When the etch step (*O)2Si(OH)2 + H2O(g) → (*O)Si(OH)3 + *OH (H2O breaking the Si-O back bond, with a neighbouring group of the surface as the proton's relay; once the site has reacted with 1 H2O) on α-quartz SiO2(10-10) with 7.6 vicinal silanols per nm² (1.31 nm² cell) is calculated with r2SCAN+rVV10, the Si-O distance at the transition state (a bond that the reaction forms) is 1.76 Å, the transition-state O-H distance, shorter of the two bonds made is 1.21 Å, the O-H bond length at the saddle point, longer of two new bonds is 1.56 Å, the transition-state O-H bond length, shorter of the two bonds broken is 1.02 Å, the O···H distance in the TS, longer of the two bonds that break is 1.28 Å and the silicon–oxygen separation in the transition state for the bond that breaks is 1.90 Å. We ran r2SCAN+rVV10 on the etch step (*N)3Si(OH) + H2O(g) + H2O(g) → (*N)2Si(OH)2 + *NH + H2O(g) (H2O breaking the Si-N back bond, with a second H2O as the proton's relay) on a-Si₃N₄ with 4.3 NH₂/nm² and 4.3 NH/nm² (fourfold-coordinated Si, initially 1.65 Å from O and 1.74/1.75/1.77 Å from its N neighbors, 1.75 Å bond dissociates, 1.16 nm² simulation cell) (remark: one patch of a glass that a learned potential made; one site of one small amorphous model; the surface is metastable, as it has a lower form) and found that its Si-O distance at the transition state (a bond that the reaction forms) is 1.93 Å, its O-H distance at the transition state (a bond that the reaction forms) is 1.52 Å, its N-H distance at the transition state (a bond that the reaction forms) is 1.24 Å, its transition-state O-H bond length, shorter of the two bonds broken is 1.02 Å, its O···H distance in the TS, longer of the two bonds that break is 1.34 Å and its silicon–nitrogen separation in the transition state for the bond that breaks is 1.90 Å. When the etch step (*Si)3Si(OH) + H2O(g) + H2O(g) → (*Si)2Si(OH)2 + *SiH + H2O(g) (H2O breaking the Si-Si back bond, with a second H2O as the proton's relay) on OH-Si(111) (every atop Si site bearing one OH) (periodic slab with a lateral area of 1.15 nm²) is calculated with r2SCAN+rVV10 (remark: the saddle covers only a later part of the step), the Si-O distance at the transition state (a bond that the reaction forms) is 1.73 Å, the O-H distance at the transition state (a bond that the reaction forms) is 1.00 Å, the Si-H distance at the transition state (a bond that the reaction forms) is 1.88 Å, the transition-state O-H bond length, shorter of the two bonds broken is 1.35 Å, the O···H distance in the TS, longer of the two bonds that break is 3.62 Å and the scissile Si–Si bond length in the transition-state geometry is 2.79 Å.